compound  symmetry  system  method  remark  result  lab value
K$_2$AuH  R$\bar{3}$m, #166  -  PBEsol  -  lowest optical phonon at the zone centre (negative if imaginary) 77.48 cm⁻¹; mean electronic relative permittivity 4.294; long-wavelength refractive index (mean over directions) 2.072  -
MoSiGe  P3$_2$12, #153  -  BEEF-vdW  without LO-TO splitting  highest zone-center phonon frequency 346 cm⁻¹  -
stannite silver zinc tin sulfide  -  biaxially strained by +0.5% in the (001) plane  CAM-B3LYP  -  computed smallest direct gap 4.064 eV; energy relative to the unstrained cell 0.246 meV/atom; mean in-plane stress, positive in tension 0.334 GPa  -
Hf3S2Se3Te  Cm  -  optB88-vdW  -  computed smallest direct gap 0.263 eV  -
CdZn$_2$SeTe$_2$  P2, #3  -  PET-OMAD-S (machine-learned potential)  -  shear modulus (Hill average) 25.19 GPa; Young's modulus (Hill average) 65.51 GPa; Poisson's ratio (Hill average) 0.300; longitudinal speed of sound in a polycrystal 3.722 km/s; transverse speed of sound in a polycrystal 1.988 km/s; elastic Debye temperature 225.9 K  -
Sr$_2$YAgTe$_4$  P2/m, #10  -  HLE16  doubtful  mean electron effective mass 0.61 electron masses  -
L12 Fe3Ga  Pm-3m  -1% biaxial strain in the (001) plane  r2SCAN  -  density of states within about 0.2 eV of the Fermi level 0.391 states/eV per atom; mean Fermi velocity 3.600 10⁵ m/s; spin polarisation near the Fermi level -43.01 %; largest spin moment on one atom 2.591 μB; energy relative to the unstrained cell 0.957 meV/atom; mean in-plane stress, positive in tension -1.374 GPa  unstrained Fe3Ga (Fm-3m): ordered moment = 2.18 μB (for Fe, 298 K, site D)
BaIr$_2$As$_2$  I4/mmm, #139  -  rev-vdW-DF2  -  density of states within about 0.2 eV of the Fermi level 0.555 states/eV per atom  -
VCrB4  Pmmm  -  LDA  -  net magnetic moment 0.00 μB per atom  -
HfAu$_2$CuZn$_2$  C2/m, #12  -  r2SCAN  -  volume 16.2 Å³ per atom  -
V$_2$Mn$_3$Si  R$\bar{3}$m, #166  -  PBEsol  -  volume 11.7 Å³ per atom  -
AgZn$_2$AlSe$_2$S$_2$  Fmm2, #42  -  PET-MAD-S 1.6 (machine-learned potential)  -  shear modulus (Hill average) 23.96 GPa; Young's modulus (Hill average) 63.83 GPa; highest zone-centre vibration of the computed cell 412.1 cm⁻¹; energy of mixing from AgZn2AlSe4 and AgZn2AlS4 in the I-42m structure 7.955 meV/atom; Poisson's ratio (Hill average) 0.332; longitudinal speed of sound in a polycrystal 4.547 km/s  -